DFT results

compound & case & functional & In 3d5/2 chemical shift referenced to the substrate's own In 3d5/2 line [eV] \\
\hline
clean bixbyite In$_{2}$O$_{3}$(111) surface & surface In atom (bonded to 5 O, and to O of the adsorbate; 0.9 Å below the adsorbate-free surface's top heavy atom) beside intact adsorbed EtOH, 0.56 nm⁻² coverage & HSE06 ΔSCF on r²SCAN+rVV10 geometries & -0.08 \\